First-principles data

According to r2SCAN+rVV10, a surface Zn atom (bonded to 4 O; 1.3 Å below the adsorbate-free surface's top heavy atom; one of 2 alike) beside reacted EtOH (split into C2H5O (on Zn) and H (on O)) on hydroxylated wurtzite ZnO(0001), with 5.6 bridging OH per nm² (coverage 0.92 per nm²) (remark: the slab has an unscreened polarization field; other products may be lower) has a Zn-O bond length (min) of 1.96 Å and a longest Zn–O bond length of 2.10 Å.
According to r2SCAN+rVV10, a surface Zn atom (bonded to 3 O, and to Cl of the adsorbate; 1.7 Å below the adsorbate-free surface's top heavy atom) beside intact adsorbed HfCl4 on clean a-InGaZnO₄ slab (coverage = 0.86/nm2) (remark: one small patch, and a learned potential made the glass) has a Zn-O bond length (min) of 1.92 Å, a longest Zn–O bond length of 2.00 Å and a substrate–adsorbate bond distance d(Zn–Cl) of 2.30 Å.